DFT results

Q: What does r2SCAN give for tetragonal Li2MgGeO4 [P4_122]?
A: The formation energy is -2.33 eV per atom.

Q: What does r2SCAN+rVV10 give for tetragonal Pb(PF6)2 [P-4m2]?
A: The formation energy is -2.79 eV per atom.

Task: estimate the r2SCAN result for orthorhombic RbPb2Ta3O10 [Amm2].
Answer: formation energy -2.61 eV per atom

Q: What does r2SCAN give for orthorhombic YbPtGa2 [Cmcm]?
A: The formation energy is -0.92 eV per atom.

Q: What does r2SCAN+rVV10 give for AuHgP [F-43m]?
A: The formation energy is 0.36 eV per atom.

Task: estimate the r2SCAN result for tetragonal MgSnSb2 [P-4m2].
Answer: formation energy -0.20 eV per atom

Task: estimate the rev-vdW-DF2 result for triclinic GeBr5Cl [P1].
Answer: formation energy -0.42 eV per atom

Task: estimate the r2SCAN result for rhombohedral K7SbS6 [R3].
Answer: formation energy -1.10 eV per atom